First-principles data

Crystal & Space group & Theory & Direction-averaged hole mass m_h (harmonic mean) [m_e] & Highest phonon frequency at q = 0 for the cell used in the calculation [cm⁻¹] \\
\hline
Ag8S3O & F-43m & PBEsol & 0.502 & 437.1 \\